First-principles data

## Co2Ni4In2BC (I4/mmm)
DFT (r2SCAN) results
net moment: 0.2 μB per atom